Computed values

A substitutional nickel impurity at the carbon site (Ni_C) in Ti2AlC (P63/mmc) was studied in DFT-r2SCAN, where its magnetic moment of Ni equals 0 μB, its relaxation volume equals 4.0 Å³, its shortest Ni-Al distance equals 2.21 Å and its shortest Ni-Ti distance equals 2.67 Å.